RuSb<sub>2</sub>O<sub>6</sub> [P4<sub>2</sub>/mnm] by r2SCAN (remark: the magnetic order is undecided) -> net magnetic moment μ 0.02 μB per atom